Simulation summary

r2SCAN meta-GGA gives hexagonal Rb$_3$As$_2$Cl$_9$ (space group P6$_3$/mmc) a V/N of 29 Å³/atom.
r2SCAN+rVV10 predicts that orthorhombic CaPr$_2$Sc$_2$O$_7$ (calcium praseodymium scandium oxide) (space group Cmc2$_1$) (remark: 4f moments left out) has a magnetization M of 0.0 μ_B/atom.
r2SCAN meta-GGA gives tetragonal intermetallic PaNiRhGa$_2$ (space group P4/nmm) a G of 44 GPa and a Young modulus of 121 GPa.
r2SCAN meta-GGA gives the (100) facet of tetragonal ZnBeTe$_2$ (zinc beryllium telluride) (space group P$\bar{4}$m2) a surface formation energy of 0.4 J/m^2.
r2SCAN+U gives rhombohedral CrMoO$_3$ (chromium molybdenum oxide) (space group R$\bar{3}$) a V/N of 11 Å³/atom.
HSE06 hybrid DFT predicts that rhombohedral Ru$_4$PoTe$_7$ (space group R3) has a calculated minimum direct band gap of 0.90 eV and a calculated fundamental gap including spin–orbit effects of 0.54 eV.
r2SCAN+rVV10 predicts that tetragonal ordered Sn$_{0.125}$Ge$_{0.75}$Si$_{0.125}$ (space group I$\bar{4}$) has a heat of formation of 0.0 eV atom⁻¹.
r2SCAN meta-GGA predicts that monoclinic LiHgBO$_3$ (space group C2/c) has a magnetization M of 0.0 μ_B/atom.
RPBE gives the (100) surface of Mg8Ni7Ru2Rh7In8 (space group P-4m2) an adsorption energy of atomic nitrogen at the GGA-RPBE level of 0.00 eV, an adsorption energy of atomic oxygen at the GGA-RPBE level of -0.33 eV and a RPBE adsorption energy difference E$_{ads}$(N) − E$_{ads}$(O) of 0.34 eV.
r2SCAN+rVV10 gives monoclinic Na$_3$Pr$_2$YO$_6$ (sodium praseodymium yttrium oxide) (space group C2/c) a m$_e$* of 1.02 m0.
r2SCAN+rVV10 gives orthorhombic CaNb$_2$Se$_4$ (calcium niobium selenide) (space group Pbcm) a bulk modulus B of 75 GPa.
r2SCAN meta-GGA gives rhombohedral Ga$_7$Se$_{10}$ (gallium selenide) (space group R32) a bulk modulus B of 25 GPa.